First-principles data

formula & symmetry & case & theory & remark & result \\
\hline
RuCo2Cu & P4/mmm & neutral Ru-on-Cu antisite, 32-atom cell & PBEsol & - & average displacement of first-nearest-neighbor atoms away from the defect site 0.011 angstrom; maximum change in position of a host atom 0.017 angstrom \\
cubic RhCoAl$_{2}$ & Fm-3m & $\mathrm{Rh_{Al}}^{0}$, cell size N$_{atoms}$ = 32 & r2SCAN & - & average displacement of first-nearest-neighbor atoms away from the defect site 0.049 angstrom; maximum change in position of a host atom 0.067 angstrom \\
CsMgBr3 & P63/mmc & neutral Cs vacancy, 30-atom cell & r2SCAN & - & average displacement of first-nearest-neighbor atoms away from the defect site 0.027 angstrom; maximum change in position of a host atom 0.037 angstrom \\
monoclinic Ga$_{4}$N$_{3}$As & Pm & $\mathrm{V_{Ga}}^{0}$ (site 2 of 4), cell size N$_{atoms}$ = 32 & r2SCAN & doubtful: the result may have an error that comes from the set-up or the analysis & average displacement of first-nearest-neighbor atoms away from the defect site 0.356 angstrom \\
orthorhombic Ga$_{4}$NPAs$_{2}$ & Amm2 & $\mathrm{V_{Ga}}^{0}$ (next to 2 N), cell size N$_{atoms}$ = 32 & r2SCAN & doubtful: the result may have an error that comes from the set-up or the analysis & average displacement of first-nearest-neighbor atoms away from the defect site 0.572 angstrom \\
trigonal Ga$_{7}$AlSe$_{5}$S$_{3}$ & P3m1 & $\mathrm{V_{S}}^{0}$ (site 2 of 3), cell size N$_{atoms}$ = 48 & r²SCAN+D3(BJ) & - & average displacement of first-nearest-neighbor atoms away from the defect site -0.250 angstrom; maximum change in position of a host atom 0.250 angstrom \\
LaBiRu2O6 & R3 & neutral Ru vacancy (site 2 of 2), 30-atom cell & r2SCAN & - & average displacement of first-nearest-neighbor atoms away from the defect site 0.101 angstrom; maximum change in position of a host atom 0.977 angstrom \\
tetragonal CoIrSi$_{4}$ & P4/mmm & $\mathrm{V_{Ir}}^{0}$, cell size N$_{atoms}$ = 24 & r2SCAN & - & average displacement of first-nearest-neighbor atoms away from the defect site -0.050 angstrom; maximum change in position of a host atom 0.051 angstrom \\